Calculated properties

## (100) In3P2Sb surface in No. 44, 8.7 Å thick
PBEsol results
remark: doubtful: it includes the strain energy of another functional's geometry
surface energy: 0.54 J/m2

## (11-20) Cs2HF surface in No. 166, 8.6 Å thick
PBEsol results
surface energy: 0.21 J/m2